Relaxed structures from a DFT study of Na on Ga's site at the perfect basal screw dislocation in GaN (P63mc)

They can include metastable forms and reference structures, such as a clean host or a free molecule. Learned potentials proposed many of the starting structures, and made any amorphous part.

The defect in the dipole's cell (Ga287N288Na, net moment 2 μB), relaxed in r2SCAN:
576
Lattice="16.6421 -15.5336 1.5917 16.5744 15.5336 -1.592 0 0 12.7345" pbc="T T T"
N 23.268 7.443 -0.673
Ga 10.362 8.084 -0.636
N 12.205 7.452 -0.479
Ga 21.432 8.09 -0.509
N 21.435 10.044 -0.489
Ga 12.217 10.646 -0.491
N 21.428 4.873 -0.407
Ga 12.219 5.5 -0.422
N 17.738 7.457 -0.406
Ga 15.899 8.089 -0.399
N 15.899 10.04 -0.4
Ga 17.739 10.678 -0.393
Ga 21.402 2.921 -0.261
N 15.906 4.864 -0.317
Ga 17.742 5.507 -0.325
N 17.733 12.63 -0.314
Ga 15.896 13.263 -0.289
N 12.205 2.264 -0.188
Ga 15.895 2.914 -0.152
N 17.728 2.274 -0.145
N 15.923 -0.317 0.127
N 21.376 -0.337 0.129
Ga 17.752 0.326 0.093
Ga 12.24 0.318 0.178
Ga 23.185 0.307 0.185
N 3.861 2.274 0.214
Ga 29.732 2.908 0.233
N 17.764 -2.904 0.305
Ga 15.927 -2.267 0.29
N 12.244 -2.918 0.389
Ga 21.441 -2.283 0.372
N 10.43 -0.323 0.378
N 25.998 2.204 0.427
N 23.266 -2.943 0.548
Ga 10.413 -2.267 0.536
Ga 23.295 -4.876 0.615
Ga 7.61 2.903 0.561
N 7.613 4.853 0.607
N 10.403 -5.5 0.665
Ga 26.045 5.479 0.665
N 27.007 -5.493 0.925
Ga 6.7 -4.848 0.947
N 27.14 -0.455 0.934
N 9.429 7.445 0.942
Ga 24.202 8.084 0.897
N 6.69 -2.892 0.971
Ga 27.018 -2.36 0.991
Ga 24.208 2.874 1.043
N 24.216 4.837 0.993
Ga 9.443 5.491 0.959
N 20.502 7.459 1.096
Ga 13.136 8.082 1.123
N 13.14 10.03 1.112
Ga 20.505 10.678 1.119
N 28.864 -2.946 1.207
Ga 4.854 -2.271 1.182
N 9.393 2.248 1.24
N 13.147 4.862 1.194
Ga 20.506 5.508 1.189
N 14.976 7.452 1.192
Ga 18.664 8.093 1.179
N 18.664 10.044 1.19
Ga 14.976 10.674 1.194
Ga 6.646 0.35 1.322
N 18.667 4.87 1.271
Ga 14.983 5.501 1.261
N 14.973 12.625 1.287
Ga 18.659 13.266 1.285
N 4.839 -0.32 1.399
N 20.483 2.271 1.378
Ga 13.136 2.914 1.394
Ga 18.656 2.918 1.425
N 32.536 -0.32 1.474
Ga 1.15 0.328 1.494
Ga 28.851 0.324 1.451
N 14.969 2.272 1.454
N 14.994 -13.265 1.75
N 18.677 -0.316 1.71
Ga 14.999 0.323 1.702
Ga 20.505 0.329 1.707
Ga 18.68 -12.613 1.764
N 24.099 -0.38 1.774
N 13.175 -0.322 1.784
N 28.796 2.252 1.825
Ga 4.796 2.926 1.844
N 18.697 -10.664 1.92
Ga 15.011 -10.032 1.939
N 15.006 -2.909 1.899
Ga 18.688 -2.266 1.888
N 13.176 -10.681 2.018
Ga 20.534 -10.024 2
N 15.006 -8.082 2.001
Ga 18.694 -7.439 2.006
N 18.694 -5.489 1.99
Ga 15.007 -4.858 1.993
N 20.525 -2.904 1.98
Ga 13.169 -2.271 1.953
Ga 9.445 0.32 1.961
N 6.591 2.243 2.026
Ga 26.963 2.879 2.047
N 20.532 -8.076 2.089
Ga 13.165 -7.448 2.075
N 13.17 -5.5 2.082
Ga 20.535 -4.855 2.052
Ga 24.197 -2.254 2.135
N 24.241 -5.489 2.242
N 9.462 -2.905 2.17
N 26.991 4.843 2.217
Ga 6.663 5.491 2.187
N 9.463 -8.097 2.256
Ga 24.235 -7.446 2.288
Ga 9.471 -4.856 2.268
N 7.634 -5.493 2.517
Ga 26.072 -4.841 2.503
N 23.271 7.443 2.509
Ga 10.363 8.09 2.545
N 26.057 -2.861 2.582
Ga 7.64 -2.256 2.552
N 10.388 4.852 2.591
Ga 23.279 5.486 2.597
N 12.203 7.453 2.705
Ga 21.435 8.09 2.673
N 21.436 10.044 2.694
Ga 12.208 10.673 2.692
N 3.922 -2.902 2.773
Ga 29.778 -2.274 2.828
N 7.688 -0.311 2.763
Na 26.001 0.282 2.825
N 23.244 2.256 2.764
Ga 10.378 2.909 2.829
N 21.436 4.871 2.778
Ga 12.218 5.502 2.762
N 17.739 7.457 2.777
Ga 15.9 8.09 2.784
N 15.901 10.041 2.783
Ga 17.74 10.679 2.791
Ga 21.426 2.918 2.929
N 15.907 4.865 2.866
Ga 17.744 5.506 2.857
N 17.735 12.631 2.869
Ga 15.898 13.267 2.895
N 29.781 -0.319 3.02
Ga 3.904 0.339 3.038
N 12.204 2.264 2.995
N 17.729 2.276 3.038
Ga 15.896 2.915 3.031
N 2.08 -0.317 3.058
Ga 31.615 0.325 3.083
N 17.756 -13.26 3.334
N 15.927 -0.316 3.311
N 21.451 -0.311 3.345
Ga 17.757 0.329 3.279
Ga 23.284 0.342 3.326
Ga 15.926 -12.617 3.352
Ga 12.24 0.318 3.361
N 3.862 2.274 3.396
Ga 29.746 2.927 3.42
N 15.938 -10.668 3.516
Ga 17.774 -10.024 3.517
N 17.766 -2.902 3.49
Ga 15.928 -2.266 3.473
N 21.464 -10.658 3.592
Ga 12.245 -10.035 3.63
N 17.771 -8.075 3.592
Ga 15.931 -7.441 3.589
N 15.933 -5.491 3.586
Ga 17.771 -4.852 3.572
N 12.244 -2.917 3.572
Ga 21.462 -2.261 3.565
N 10.43 -0.323 3.561
N 12.238 -8.084 3.676
Ga 21.465 -7.441 3.691
N 21.469 -5.489 3.66
Ga 12.242 -4.864 3.678
Ga 10.412 -2.268 3.719
N 26.049 2.428 3.73
Ga 7.61 2.904 3.743
Ga 10.396 -7.452 3.833
N 10.403 -5.499 3.847
Ga 23.306 -4.84 3.811
N 23.3 -2.886 3.763
N 7.613 4.854 3.789
N 23.302 -8.088 3.859
Ga 26.053 5.481 3.857
N 27.009 -5.487 4.104
Ga 6.701 -4.849 4.13
Ga 9.443 5.493 4.141
N 9.43 7.447 4.123
Ga 24.204 8.084 4.08
N 6.69 -2.893 4.154
Ga 27.022 -2.243 4.231
N 24.214 4.871 4.189
Ga 24.227 2.91 4.27
N 20.503 7.46 4.279
Ga 13.134 8.089 4.303
N 13.137 10.04 4.288
Ga 20.505 10.679 4.302
N 28.852 -2.909 4.391
Ga 4.854 -2.271 4.365
N 9.392 2.248 4.423
N 13.147 4.861 4.377
Ga 14.982 5.504 4.444
Ga 20.507 5.51 4.37
N 14.974 7.455 4.374
Ga 18.664 8.093 4.362
N 18.665 10.044 4.373
Ga 14.977 10.676 4.376
Ga 6.645 0.351 4.505
N 18.668 4.872 4.454
N 14.978 12.625 4.47
Ga 18.66 13.267 4.469
N 4.839 -0.32 4.581
N 14.969 2.272 4.636
N 20.483 2.279 4.558
Ga 13.136 2.914 4.576
Ga 18.655 2.922 4.606
N 27.188 -0.337 4.66
N 32.543 -0.315 4.657
Ga 1.155 0.33 4.676
Ga 28.932 0.364 4.674
N 15.002 -13.26 4.931
Ga 18.681 -12.611 4.945
N 18.691 -0.312 4.892
Ga 14.999 0.323 4.885
Ga 20.52 0.342 4.892
N 13.175 -0.322 4.967
N 28.85 2.297 5.025
Ga 4.795 2.926 5.027
N 18.698 -10.661 5.101
Ga 15.017 -10.025 5.12
N 15.007 -2.907 5.081
Ga 13.169 -2.271 5.136
Ga 18.694 -2.263 5.07
N 24.333 -0.291 5.125
Ga 9.445 0.32 5.144
N 13.18 -10.663 5.198
Ga 20.535 -10.02 5.181
N 15.01 -8.076 5.183
Ga 18.695 -7.437 5.189
N 18.698 -5.487 5.172
Ga 15.009 -4.855 5.175
Ga 20.538 -4.851 5.234
N 20.531 -2.899 5.16
N 6.591 2.243 5.208
N 20.534 -8.072 5.269
Ga 13.17 -7.441 5.255
N 13.172 -5.494 5.263
Ga 27.029 2.983 5.255
N 9.467 -8.091 5.44
N 24.243 -5.488 5.426
N 9.462 -2.905 5.353
Ga 24.252 -2.236 5.363
N 27.014 4.915 5.435
Ga 6.663 5.489 5.369
Ga 24.234 -7.444 5.47
Ga 9.472 -4.856 5.451
N 7.634 -5.492 5.7
Ga 26.078 -4.847 5.684
Ga 7.64 -2.255 5.735
N 23.269 7.455 5.697
Ga 10.364 8.086 5.728
N 26.071 -2.893 5.773
N 10.388 4.852 5.772
Ga 23.272 5.502 5.787
N 7.687 -0.311 5.946
N 23.212 2.259 5.949
Ga 12.219 5.501 5.944
N 12.205 7.453 5.886
Ga 21.431 8.094 5.857
N 21.435 10.047 5.878
Ga 12.208 10.673 5.875
N 3.922 -2.901 5.956
Ga 29.785 -2.263 6.016
Ga 10.377 2.908 6.011
N 15.905 4.866 6.049
N 21.431 4.88 5.965
Ga 17.742 5.508 6.039
N 17.739 7.459 5.96
Ga 15.899 8.091 5.967
N 15.9 10.041 5.967
Ga 17.74 10.679 5.974
Ga 26.058 0.371 6.057
Ga 21.408 2.93 6.115
N 17.737 12.63 6.053
Ga 15.899 13.265 6.081
N 2.08 -0.316 6.243
N 29.837 -0.318 6.235
Ga 3.905 0.339 6.222
N 12.203 2.263 6.177
N 17.727 2.276 6.217
Ga 15.894 2.916 6.212
Ga 31.646 0.33 6.285
N 17.761 -13.258 6.516
Ga 15.932 -12.613 6.536
N 15.928 -0.316 6.492
N 21.453 -0.316 6.529
Ga 12.239 0.318 6.543
Ga 17.758 0.329 6.458
Ga 23.259 0.354 6.564
N 3.863 2.274 6.58
Ga 29.774 2.929 6.618
N 15.94 -10.664 6.698
Ga 17.776 -10.023 6.699
N 17.767 -2.902 6.67
Ga 15.929 -2.266 6.655
N 10.429 -0.323 6.744
N 21.463 -10.658 6.774
Ga 12.27 -10.009 6.823
N 17.772 -8.074 6.774
Ga 15.933 -7.438 6.773
N 15.933 -5.49 6.769
N 21.469 -5.489 6.843
Ga 17.772 -4.851 6.755
N 12.244 -2.917 6.755
Ga 21.463 -2.268 6.75
N 26.01 2.269 6.805
N 12.248 -8.065 6.86
Ga 21.465 -7.441 6.874
Ga 12.243 -4.864 6.862
N 23.301 -2.887 6.946
Ga 10.412 -2.268 6.902
Ga 7.609 2.901 6.926
N 23.301 -8.09 7.04
Ga 10.4 -7.448 7.016
N 10.404 -5.495 7.031
Ga 23.307 -4.842 6.993
N 7.612 4.85 6.971
Ga 26.05 5.515 7.048
N 27.011 -5.495 7.287
Ga 6.7 -4.846 7.313
N 6.69 -2.891 7.338
Ga 9.442 5.488 7.323
N 9.429 7.441 7.305
Ga 24.199 8.096 7.268
Ga 27.022 -2.256 7.415
Ga 24.215 2.914 7.43
N 24.22 4.866 7.369
Ga 4.854 -2.271 7.549
N 20.5 7.464 7.463
Ga 13.134 8.086 7.486
Ga 18.661 8.095 7.546
N 13.137 10.036 7.471
Ga 20.505 10.68 7.486
N 28.853 -2.913 7.573
N 27.053 -0.318 7.625
N 9.392 2.248 7.606
N 13.147 4.86 7.559
N 18.664 4.873 7.638
Ga 14.982 5.503 7.627
Ga 20.5 5.515 7.555
N 14.975 7.454 7.558
N 18.664 10.046 7.558
Ga 14.975 10.674 7.56
Ga 6.645 0.35 7.69
N 20.47 2.276 7.739
N 14.974 12.624 7.653
Ga 18.66 13.266 7.654
N 4.838 -0.319 7.766
Ga 28.859 0.325 7.819
N 14.968 2.272 7.818
Ga 13.135 2.912 7.758
Ga 18.646 2.922 7.789
N 32.555 -0.32 7.856
Ga 1.162 0.329 7.867
N 15.026 -13.257 8.123
Ga 18.683 -12.611 8.13
N 13.173 -0.321 8.149
N 18.684 -0.315 8.072
Ga 14.996 0.323 8.065
Ga 20.51 0.338 8.074
N 28.82 2.271 8.188
Ga 4.795 2.924 8.211
N 18.698 -10.662 8.286
Ga 15.026 -10.023 8.309
N 15.006 -2.907 8.263
N 20.526 -2.904 8.34
Ga 13.169 -2.27 8.319
Ga 18.689 -2.266 8.252
N 24.295 -0.306 8.325
Ga 9.445 0.319 8.328
N 13.193 -10.66 8.391
Ga 20.535 -10.023 8.364
N 15.013 -8.075 8.368
Ga 13.172 -7.439 8.446
Ga 18.695 -7.439 8.372
N 18.695 -5.489 8.355
Ga 15.009 -4.856 8.359
Ga 20.536 -4.856 8.417
N 6.591 2.243 8.392
Ga 26.99 2.915 8.389
N 20.533 -8.075 8.451
N 13.172 -5.492 8.45
N 9.462 -2.904 8.537
N 9.463 -8.072 8.629
N 24.239 -5.497 8.607
Ga 9.472 -4.854 8.636
Ga 24.243 -2.252 8.552
N 26.997 4.859 8.594
Ga 6.662 5.483 8.552
Ga 24.233 -7.452 8.652
N 7.632 -5.484 8.886
Ga 26.075 -4.859 8.865
Ga 7.64 -2.256 8.919
N 23.267 7.45 8.879
Ga 10.365 8.075 8.91
N 26.063 -2.91 8.952
N 10.388 4.85 8.957
Ga 23.269 5.496 8.968
Ga 21.43 8.094 9.042
N 3.922 -2.901 9.141
N 7.688 -0.311 9.13
N 23.199 2.25 9.119
N 21.427 4.879 9.146
Ga 12.22 5.497 9.128
N 12.207 7.447 9.069
N 17.738 7.459 9.144
N 15.9 10.04 9.15
N 21.435 10.047 9.062
Ga 12.207 10.663 9.058
Ga 29.778 -2.272 9.197
Ga 26.037 0.321 9.188
Ga 10.378 2.907 9.195
N 15.904 4.865 9.232
Ga 17.74 5.508 9.224
Ga 15.898 8.09 9.15
Ga 17.739 10.679 9.158
N 17.734 12.63 9.237
Ga 21.399 2.927 9.294
Ga 15.896 13.264 9.262
N 2.083 -0.318 9.433
N 29.792 -0.324 9.391
Ga 3.906 0.338 9.409
N 12.205 2.264 9.362
N 17.721 2.276 9.401
Ga 15.891 2.916 9.396
Ga 31.613 0.323 9.457
Ga 17.746 0.328 9.637
N 17.768 -13.259 9.705
Ga 15.94 -12.614 9.728
N 15.919 -0.317 9.673
N 21.433 -0.323 9.709
Ga 12.24 0.318 9.727
Ga 15.925 -2.267 9.839
Ga 23.239 0.347 9.764
N 3.864 2.273 9.767
Ga 29.746 2.912 9.789
N 15.944 -10.666 9.888
Ga 17.778 -10.024 9.886
Ga 17.77 -4.855 9.938
N 12.245 -2.915 9.94
N 17.762 -2.906 9.851
Ga 21.451 -2.275 9.932
N 10.43 -0.323 9.928
N 21.461 -10.661 9.958
Ga 12.255 -10.028 10.003
N 12.24 -8.079 10.044
N 17.772 -8.076 9.959
Ga 15.933 -7.44 9.959
N 15.932 -5.492 9.953
N 21.463 -5.498 10.025
Ga 12.244 -4.862 10.048
N 25.993 2.241 9.965
Ga 21.462 -7.449 10.057
N 23.285 -2.905 10.123
Ga 10.412 -2.267 10.087
Ga 7.61 2.902 10.111
N 23.299 -8.099 10.221
Ga 10.4 -7.443 10.204
N 10.404 -5.492 10.217
Ga 23.3 -4.858 10.173
N 7.612 4.852 10.157
Ga 26.047 5.488 10.219
N 27.013 -5.51 10.467
Ga 6.7 -4.845 10.499
N 6.69 -2.89 10.523
N 24.215 4.853 10.547
Ga 9.444 5.487 10.509
N 9.431 7.44 10.492
Ga 24.201 8.087 10.45
Ga 27.011 -2.279 10.586
Ga 24.202 2.9 10.6
N 20.5 7.462 10.647
Ga 4.854 -2.271 10.734
N 27.03 -0.337 10.745
N 13.147 4.86 10.745
Ga 20.5 5.512 10.739
N 14.976 7.451 10.742
Ga 13.135 8.08 10.668
Ga 18.661 8.094 10.73
N 13.139 10.027 10.653
N 18.663 10.045 10.741
Ga 14.976 10.671 10.743
Ga 20.504 10.679 10.671
N 28.848 -2.923 10.757
N 9.393 2.248 10.791
N 18.662 4.873 10.821
Ga 14.983 5.501 10.812
N 14.974 12.622 10.836
Ga 18.658 13.266 10.837
Ga 6.646 0.35 10.874
N 20.464 2.274 10.92
Ga 13.136 2.912 10.944
N 4.84 -0.32 10.952
N 32.535 -0.32 11.032
Ga 1.15 0.328 11.048
Ga 28.832 0.311 10.987
N 14.969 2.272 11.005
Ga 18.643 2.922 10.972
N 18.659 -0.32 11.249
Ga 20.479 0.334 11.246
N 15.006 -13.263 11.301
Ga 18.684 -12.613 11.318
N 13.174 -0.321 11.335
Ga 14.998 0.322 11.251
N 15.006 -2.909 11.449
Ga 18.681 -2.269 11.434
N 28.805 2.254 11.368
Ga 4.796 2.925 11.397
N 18.698 -10.664 11.473
Ga 15.016 -10.03 11.492
Ga 20.535 -10.025 11.55
N 18.69 -5.493 11.539
Ga 15.008 -4.858 11.544
N 20.513 -2.916 11.518
Ga 13.169 -2.27 11.504
N 24.26 -0.326 11.473
Ga 9.446 0.32 11.512
N 13.181 -10.675 11.57
N 15.009 -8.08 11.552
N 20.532 -8.079 11.636
Ga 13.168 -7.447 11.629
Ga 18.693 -7.442 11.557
N 13.171 -5.498 11.634
Ga 20.531 -4.864 11.599
N 6.592 2.243 11.577
Ga 26.976 2.895 11.567
N 9.462 -2.904 11.722
Ga 24.224 -2.275 11.726
Ga 6.663 5.486 11.74
N 9.464 -8.091 11.808
Ga 24.231 -7.466 11.833
N 24.232 -5.519 11.784
Ga 9.471 -4.854 11.821
N 26.99 4.84 11.771
Ga 26.064 -4.886 12.038
N 7.634 -5.491 12.068
N 26.043 -2.945 12.112
Ga 7.64 -2.255 12.104
N 10.388 4.851 12.143
Ga 23.271 5.486 12.15
N 3.921 -2.902 12.324
N 7.689 -0.311 12.315
Ga 25.978 0.309 12.315
N 23.196 2.233 12.295
Ga 29.776 -2.283 12.378
Ga 10.378 2.908 12.38
N 2.078 -0.317 12.612
N 29.777 -0.331 12.565
Ga 3.903 0.338 12.591
Ga 31.609 0.323 12.639
N 17.757 -13.26 12.887
Ga 15.925 -12.618 12.907
N 15.938 -10.67 13.07
N 21.463 -10.659 13.144
Ga 17.774 -10.026 13.07
N 17.77 -8.077 13.144
Ga 15.93 -7.443 13.143
N 15.931 -5.493 13.138
Ga 17.77 -4.855 13.123
Ga 12.247 -10.039 13.183
N 12.238 -8.088 13.227
Ga 21.459 -7.452 13.242
N 21.455 -5.505 13.21
Ga 12.242 -4.865 13.23
N 23.3 -8.094 13.412
Ga 10.397 -7.453 13.385
